Simulation summary

We ran r²SCAN+rVV10 on a slab model of the orthorhombic Pca21 HfO2 (101) surface (free-standing, 8 cation layers) (c-axis polarization, substitution of 2 Cl for one O on both sides of the slab (1 per side, cell area 36 Å²)) (remark: not checked against measurements; it may have no barrier to the lower form; only metastable) and found that its mid-film polar off-centering as a proportion of bulk, measured along the bulk off-centering direction is 48 %, its abs. IP polar displacement, cations vs. anions, film center is 0.137 Å and its polar cation shift u⊥ w.r.t. anions (film center, toward the + face) is 0.062 Å. We ran r2SCAN meta-GGA on layered hexagonal AlN co-doped with 25 cat% Be and 25 cat% Hf, held flat (zero stress, one Al24Be12Hf12N48 special quasirandom structure (SQS)) (remark: not checked against measurements) and found that its ΔE vs. wurtzite (B4) is 153.5 meV per formula unit.